Computed values

## amorphous SiO₂ surface model (OH coverage = 4.1 nm⁻²), band of the rock of CH3 bonded to C (mixed with the skeletal bend at N bonded to two C and Hf; skeletal bend at Hf bonded to three N and O; the 3rd highest in wavenumber of 3 such; one mode per cell) at the reacting site before the step O-H* + O-Hf(NEtMe)3* → (O)2Hf(NEtMe)2* + HNEtMe (earlier: Hf(NEtMe)4 binds at O-H and loses NEtMe as HNEtMe), cell covering 1.5 square nanometres
r2SCAN+rVV10 results
remark: not checked against measurements; one small patch, and a learned potential made the glass
infrared intensity (per cell, field normal to the surface): 1.6 km/mol

## β-Si₃N₄(0001) with NH₂ and NH coverages of 6.0 and 6.0 nm⁻², band of the rock of NH2 bonded to Si (9 modes per cell), cell covering 1.5 square nanometres
rev-vdW-DF2 results
remark: not checked against measurements
infrared intensity (per cell, field normal to the surface): 0.1 km/mol

## pristine Si(001)(2×1), band of the symmetric C-H stretch of CH3 bonded to Si (one mode per cell) at the reacting site after the step SiH3CH3(g) → SiH2CH3* + H* (at neighbouring atoms of two dimers in one row (bare Ge and bare Ge)), cell covering 2.4 square nanometres
PBEsol results
remark: not checked against measurements; the product may have lower forms; rough, from few k-points
infrared intensity (per cell, summed over both in-plane directions): 0.1 km/mol

## amorphous HfO₂ surface model (OH coverage = 6.7 nm⁻²), band of the bend of OH bonded to Hf (mixed with the bend of OH bonded to two Hf; the higher in wavenumber of 2 such; one mode per cell), cell covering 1.2 square nanometres
r2SCAN+rVV10 results
remark: not checked against measurements; one small patch, and a learned potential made the glass
infrared intensity (per cell, field normal to the surface): 33 km/mol

## AlN(10-10), with one NH2 on each top Al and one H on each top N, band of the Al-N stretch of NH2 bonded to Al and Hf (one mode per cell) at the reacting site after the step N-H* + Hf(NEtMe)4 → N-Hf(NEtMe)3* + HNEtMe, 0.9 nm² cell
PBEsol results
remark: not checked against measurements; the product may have lower forms; rough, from few k-points
infrared intensity (per cell, summed over both in-plane directions): 0.6 km/mol

## amorphous Al₂O₃ surface model (OH coverage = 7.2 nm⁻²), band of the bend of OH bonded to three Al (the lower in wavenumber of 2 such; one mode per cell), cell covering 1.1 square nanometres
rev-vdW-DF2 results
remark: not checked against measurements; one small patch, and a learned potential made the glass
infrared intensity (per cell, field normal to the surface): 16 km/mol

## clean (0001) surface of ruthenium, band of the wag of CH2 bonded to C and three Ru (mixed with the twist of CH2 bonded to C and three Ru; antisymmetric deformation of CH3 bonded to C; one mode per cell) at the reacting site before the step Et* + H* → C2H6 (earlier: C2H6 dissociates at a bond to H), cell covering 1.0 square nanometres
PBEsol results
remark: not checked against measurements
infrared intensity (per cell, field normal to the surface): 0.2 km/mol

## Ge(100)-(2×1), with one H on each dimer atom, band of the antisymmetric C-H stretch of CH3 bonded to N (2 modes per cell) at the reacting site after the step Ge-H* + SiMe3(NMe2) → Ge-NMe2* + SiHMe3, 1.3 nm² cell
r2SCAN+rVV10 results
remark: not checked against measurements; this method's intensities are noisy on Si and Ge, and weak ones by twofold or more; the product may have lower forms
infrared intensity (per cell, field normal to the surface): 18 km/mol